Formula & Symmetry & System & lab value & Method & Result \\
\hline
orthorhombic Pr₃CoGa₈Sn₂ & Pmmm, No. 47 & - & - & PBE & cell parameter a 4.334 Å; b-axis length 4.418 Å; c lattice constant 15.82 Å \\
4H-Cu & P63/mmc & - & Cu (ccp, Fm-3m): density 8.94 g/cm³ (293 K) & PBEsol & cell parameter a 2.517 Å; c lattice constant 8.275 Å; density ρ 9.299 g/cm³; ⟨dNN⟩ 2.517 Å \\
InGaSeTe & Ima2 & - & - & r2SCAN & cell parameter a 6.944 Å; b-axis length 7.995 Å; c lattice constant 8.387 Å; density ρ 5.579 g/cm³; ⟨dNN⟩ 2.828 Å; shortest Te–neighbor distance in the first coordination shell 2.833 Å \\
orthorhombic HfMoN₂ & Pnnm, No. 58 & uniaxial strain ε = -1% along [010] & - & PBEsol & cell parameter a 5.039 Å; b-axis length 5.678 Å; c lattice constant 2.979 Å; density ρ 11.79 g/cm³; ⟨dNN⟩ 2.211 Å; shortest N–neighbor distance in the first coordination shell 2.210 Å \\